Calculated properties

Calculations on initially bare Ni(100), after adsorbing 16.7 N per nm² (0.96 nm² cell) with r2SCAN+rVV10 (remark: a rebuilt layer, which a real surface needn't reach; from a provisional projection; its electronic state is in doubt) yield a mean ICOHP for N-Ni pairs where the added N binds to 5 Ni of -3.49 eV and a mean N-Ni bond order (ICOBI) for added N bonded to 5 Ni of 0.44.